body-centered cubic Mo(0 0 1) surface, film thickness 9.4 Å by PBEsol => work function 3.96 eV; vs measured: work function = 4.53 eV (bcc, single crystal, (001) face)
Fe [Fm-3m], (111) surface, 9.8 Å film by PBE (remark: doubtful) => work function 4.53 eV; vs measured: Fe (bcc, Im-3m): work function = 4.81 eV (single crystal, (111) face, photoemission)
rhombohedral LaY(11$\bar{2}$0) surface [No. 160], film thickness 3.7 Å by PBE => work function 2.75 eV
Bi$_{2}$InSbTe$_{6}$, neutral tellurium vacancy defect ($\mathrm{Vac_{Te}}$) (site 6 of 6) in a sheet, cell size N$_{atoms}$ = 20 by PBE (remark: doubtful) => work function 4.74 eV
monoclinic Mg$_{2}$Zn(0 0 1) surface [No. 15], film thickness 5.0 Å by LDA => work function 3.94 eV
monoclinic C$_{4}$MoNbZr$_{2}$(0 1 0) surface [No. 12], film thickness 4.8 Å by r2SCAN => work function 3.64 eV
tetragonal GeSiW(1 1 0) surface [No. 107], film thickness 11.5 Å by PBEsol => work function 4.41 eV
PdBiSb [P-1], (001) surface, 6.3 Å film by AM05 => work function 3.76 eV